Computed values

compound & space group & case & expt. & theory & result \\
\hline
wurtzite MgSe & P6₃mc & - & - & DFT-PBE & mean electron effective mass 0.20 m_e \\
zinc-blende AlAs & - & biaxially strained by +2% in the (111) plane, cell otherwise fixed & unstrained AlAs (zincblende, F-43m): band gap = 2.15 eV (300 K, indirect, excitonic gap, photoluminescence) & GW (G₀W₀@PBEsol) & calculated band gap 1.90 eV \\